Q: What does r2SCAN with HSE06 band edges give for a substitutional Ir impurity at the Y site (Ir_Y) in cubic yttrium oxide (8a site, 6-fold coordinated by O, average neighbour distance 2.28 Å, at the chemical potentials giving the lowest formation energy, μ_Ir = 0 eV and μ_Y = -7.44 eV referenced to the elements) (remark: not checked against measurements)?
A: The formation energy with Fermi level at valence band top (charge +3) is -3.81 eV, the formation energy with Fermi level at valence band top (charge +2) is -2.78 eV, the formation energy with Fermi level at valence band top (charge +1) is -0.96 eV, the formation energy with Fermi level at valence band top (charge 0) is 1.64 eV, the formation energy with Fermi level at valence band top (charge -1) is 6.14 eV and the formation energy with Fermi level at valence band top (charge -2) is 10.73 eV.

Task: estimate the r2SCAN with HSE06 band edges result for interstitial Pt (Pt_i) in rhombohedral indium gallium zinc oxide (R3m, No. 160) (dopant-favourable growth limit, μ_Pt − μ_Pt(elemental) = 0 eV) (remark: a lower state may be missing; not checked against measurements).
Answer: formation energy with Fermi level at valence band top (charge +2) -0.09 eV and formation energy with Fermi level in mid gap 2.94 eV

Task: estimate the HSE result for a substitutional P impurity at the O site (P_O) in wurtzite beryllium oxide (each chemical potential set to the energy per atom of the pure element) (remark: an unsure finite-size correction; not checked against measurements).
Answer: formation energy with Fermi level at valence band top (charge +5) -2.12 eV

Task: estimate the r2SCAN with HSE06 band edges result for P on O's site in ZrO2 (P42/nmc) (in the growth that favours it most, with chemical potentials relative to the elements of -0.14 eV for P and -4.09 eV for O) (remark: an unsure finite-size correction; not checked against measurements).
Answer: formation energy with Fermi level at valence band top (charge +7) -20.86 eV, formation energy with Fermi level at valence band top (charge +5) -13.44 eV and formation energy with Fermi level in mid gap -0.88 eV

Task: estimate the r2SCAN with HSE06 band edges result for interstitial Ar (Ar_i) in monoclinic InAl7N8 (Cm, No. 8) (ordered alloy, under the most favorable growth conditions for the defect, Δμ_Ar = 0 eV relative to the elemental phase) (remark: a lower state may be missing; an unsure finite-size correction; not checked against measurements).
Answer: formation energy with Fermi level at valence band top (charge +2) 6.56 eV

Q: What does r2SCAN with HSE06 band edges give for interstitial F in ferroelectric LiTaO3 (R3c) (in the growth that favours it most, with chemical potentials relative to the elements of -3.04 eV for F) (remark: a lower state may be missing; the guest may have taken a host atom's site; not checked against measurements)?
A: The formation energy with Fermi level at valence band top (charge +3) is -2.14 eV, the formation energy with Fermi level at valence band top (charge +2) is -0.91 eV and the formation energy with Fermi level at valence band top (charge +1) is 0.58 eV.

Task: estimate the r2SCAN+rVV10 with HSE06 band edges result for a substitutional Nb impurity at the Hf site (Nb_Hf) in 1T-hafnium disulfide (under the most favourable growth conditions for the dopant, Δμ_Nb = -3.17 eV and Δμ_Hf = -4.91 eV relative to the elemental phases) (remark: not checked against measurements).
Answer: formation energy with Fermi level at valence band top (charge +1) -0.44 eV, formation energy with Fermi level at valence band top (charge 0) 0.67 eV, formation energy with Fermi level at valence band top (charge -1) 2.07 eV and formation energy with Fermi level in mid gap 0.49 eV

Task: estimate the r2SCAN with HSE06 band edges result for interstitial Ru (Ru_i) in B-niobium pentoxide (dopant-favourable growth limit, μ_Ru − μ_Ru(elemental) = 0 eV) (remark: a lower state may be missing; an unsure finite-size correction; not checked against measurements).
Answer: formation energy with Fermi level at valence band top (charge +6) -11.24 eV, formation energy with Fermi level at valence band top (charge +5) -10.70 eV and formation energy with Fermi level at valence band top (charge +4) -8.96 eV